{"compound": "Fe9Co2Cu(106)", "space_group": "P4/mmm, tetragonal", "method": "r2SCAN", "E_surf [J/m2]": 2.48}
{"compound": "Cu6PtO8(011)", "space_group": "P-1, triclinic", "method": "r2SCAN", "E_surf [J/m2]": 1.14}
{"compound": "Mn6AlSi(112)", "space_group": "P4/mmm, tetragonal", "method": "r2SCAN", "E_surf [J/m2]": 1.76}
{"compound": "Cs2MgTe2(110)", "space_group": "Ibam, orthorhombic", "method": "r2SCAN", "E_surf [J/m2]": 0.16}
{"compound": "Pd2Al(103)", "space_group": "I4/mmm, tetragonal", "method": "r2SCAN", "E_surf [J/m2]": 1.56}
{"compound": "Li3Ni2", "space_group": "R-3m", "system": "(10-11) surface", "method": "PBEsol", "E_surf [J/m2]": 0.86}
{"compound": "RuPtSn2(20-21)", "space_group": "P-3m1, trigonal", "method": "r2SCAN", "E_surf [J/m2]": 1.18}
{"compound": "YBi2Cu3O3Se3(302)", "space_group": "Pmmn, orthorhombic", "method": "r2SCAN", "E_surf [J/m2]": 0.53}
{"compound": "Ti3B4C2(0001)", "space_group": "R-3m, rhombohedral", "method": "r2SCAN", "remark": "perhaps lowered by a distortion", "E_surf [J/m2]": 2.12}
{"compound": "MnFeB", "space_group": "Fmmm", "system": "(011) surface", "method": "r2SCAN", "E_surf [J/m2]": 2.30}
{"compound": "β-SnWO4(211)", "method": "PBEsol", "E_surf [J/m2]": 0.27}
{"compound": "Y2RuIr3(10-11)", "space_group": "R-3m, rhombohedral", "method": "r2SCAN", "E_surf [J/m2]": 2.13}
{"compound": "sulvanite-type Cu3VSe4(311)", "method": "r2SCAN", "remark": "may be polar", "E_surf [J/m2]": 0.61}
{"compound": "GaCrO4(112)", "space_group": "Cmcm, orthorhombic", "method": "r2SCAN", "E_surf [J/m2]": 0.52}
{"compound": "SrYGe(001)", "space_group": "I4/mmm, tetragonal", "method": "r2SCAN", "E_surf [J/m2]": 0.47}
{"compound": "Cs3As", "space_group": "P63cm", "system": "(10-13) surface", "method": "r²SCAN+rVV10", "remark": "perhaps lowered by a distortion", "E_surf [J/m2]": 0.29}
{"compound": "BaY2AcSbTe3(001)", "space_group": "P4/mmm, tetragonal", "method": "r²SCAN+rVV10", "E_surf [J/m2]": 0.38}
{"compound": "Tl2Ba3O6(102)", "space_group": "I4/mmm, tetragonal", "method": "r2SCAN", "E_surf [J/m2]": 0.68}
{"compound": "InAs(100)", "method": "r²SCAN+rVV10", "E_surf [J/m2]": 0.87, "observed": "InAs (F-43m): surface energy 0.43 J/m² (single crystal, (110) face, indentation)"}
{"compound": "WSi2N4(0001)", "space_group": "P63/mmc, hexagonal", "method": "r²SCAN+rVV10", "E_surf [J/m2]": 0.19}
{"compound": "TlCaPb2SnV3O12(011)", "space_group": "P-1, triclinic", "method": "r2SCAN", "E_surf [J/m2]": 0.28}
{"compound": "Ca2Cu2Ga(013)", "space_group": "Immm, orthorhombic", "method": "r2SCAN", "E_surf [J/m2]": 0.90}
{"compound": "Sr2Mg2CuAs3(20-23)", "space_group": "P63/mmc, hexagonal", "method": "r²SCAN+rVV10", "remark": "may be polar", "E_surf [J/m2]": 0.98}
{"compound": "Rb9Sc8O16(0001)", "space_group": "P-6m2, hexagonal", "method": "r²SCAN+rVV10", "E_surf [J/m2]": 0.53}